At the PET-MAD (a learned potential, unrelaxed) level, Se substituting for Si in the amorphous Ti0.50(Si,Ge)0.50 contact film on Si0.5Ge0.5 (site 19 with 7 Ti, 1 Ge and 1 Si neighbors, wide sample 2) shows a segregation energy from the bulk of -1.61 eV.